Ba2GaAl2 in C2/m by DFT (r2SCAN) → Al 3p PDOS per atom integrated over occupied states 2.6, band center ε_3p − E_F of occupied Al states -1.61 eV
PuTcF7 in P2_1 by r²SCAN+U → F 2p PDOS per atom integrated over occupied states 5.5, occupied F 2p band centre relative to the VBM -5.56 eV
Ag2Cr2O7 in P-1 by DFT (r2SCAN) → Ag 4d PDOS per atom integrated over occupied states 9.8, occupied Ag 4d band centre relative to the VBM -1.55 eV, Cr 3d PDOS per atom integrated over occupied states 3.9, occupied Cr 3d band centre relative to the VBM -4.69 eV, O 2p PDOS per atom integrated over occupied states 4.7, occupied O 2p band centre relative to the VBM -3.56 eV
C12H16Cl2N2Si in P-1 by r²SCAN+rVV10 → C 2p PDOS per atom integrated over occupied states 2.9, occupied C 2p band centre relative to the VBM -4.43 eV, Cl 3p PDOS per atom integrated over occupied states 5.6, occupied Cl 3p band centre relative to the VBM -0.93 eV